formula	symmetry	case	method	remark	result
ordered Ga0.25Al0.75P	P-43m	Sn incorporated on the Al sublattice (Sn_Al), atomically ordered alloy	r2SCAN with HSE06 band edges + a hydrogenic model with r2SCAN's band mass	this method missed its lab check	(+1/0) thermodynamic transition level above the valence band edge 2.16 eV; (+1/0) thermodynamic transition level below the conduction band edge 0.15 eV
wurtzite-type ZnS with cadmium substituted on 25% of the cation sites	-	zero stress, single Zn36Cd12S48 SQS, homogeneous polarization switching via the nonpolar h-BN-like phase	r2SCAN+rVV10	-	average anion displacement during polarization switching, measured against the cations 1.589 Å; Z* of an anion averaged over its travel -1.98 e
stibnite S3Sb2	-	Co interstitial (Co_i), chemical potentials referenced to the elemental phases	r2SCAN+rVV10 with HSE06 band edges	a lower state may be missing; not checked against measurements	defect formation energy at mid-gap 0.35 eV; favored charge state for the Fermi level at the gap center 1 e
GaN	-	pair made of P incorporated on the N sublattice and As incorporated on the N sublattice (P_N–As_N), charge +1, spin 1/2, about C1 symmetry, nucleus: Ga with 3 N at 1.92 to 1.93 Å and 1 As at 2.29 Å, 2.29 Å from the atom with the most spin, the lower in isotropic coupling's size of 2 such	HSE06	the isotropic part lacks core polarization	A_iso(⁶⁹Ga) -30.1 MHz; dipolar hyperfine coupling T(⁶⁹Ga) (A∥ = A_iso + 2T) -1.27 MHz
CH3OH(ads) → CH2OH(ads) + H(ads) on Ru(0001) at an O precoverage of 11.8 nm⁻²	-	supercell area of 1.02 nm²	r2SCAN+rVV10//rev-vdW-DF2	the same calculation in rev-vdW-DF2 missed its lab check on clean surfaces' barriers; the barrier may be too high, as the path starts above the reactants' lowest state	activation energy from the adsorbed reactant 1.36 eV; reverse barrier referenced to the products adsorbed separately 0.63 eV; TS energy vs. gas-phase reactant 0.40 eV; ΔETS relative to the clean surface (gas-phase reference for both) 0.67 eV
CZr	Fm-3m	Ni diffusing by the vacancy mechanism, replacing carbon, with a carbon-site vacancy as its partner	r2SCAN	-	magnetic moment of the nickel atom in the minimum-energy configuration 0 Bohr magnetons; defect-induced volume change upon relaxation, lowest-energy state 9.6 Å3; shortest Ni-Zr distance in the lowest-energy state 2.44 Å
Mo	Im-3m	freestanding NW (wire axis ∥ [110], D = 0.42 nm), periodic cell containing 4 atoms	PBEsol on rescaled r2SCAN geometries	-	density of states at the Fermi level 0.967 states/(eV atom)
β-N4Si3	-	pair made of C incorporated on the Si sublattice and C incorporated on the Si sublattice (C_Si–C_Si), total spin moment of 0 μB in the 0 charge state and 1 μB in the -1 charge state, with a metastable structure in the -1 charge state	HSE06	one charge is never the lowest (negative U); the pair isn't bound at some charges	configuration coordinate displacement ΔQ for the 0/-1 transition 0.97 amu^½ Å; largest atom displacement on changing charge state, 0/-1 0.17 Å